Calculated properties

| compound | case | functional | remark | electric quadrupole coupling constant C_Q of the O-17 nucleus [MHz] |
|---|---|---|---|---|
| melt-quenched amorphous InGaZnO₄ (quench rate 270 K/ps) | O atom (bonded to 1 In and 3 Ga at 1.88 to 2.46 Å), defect-free quenched configuration #4 | HSE06 on r²SCAN geometries | such values missed their lab check; a learned potential made the glass | 3.75 |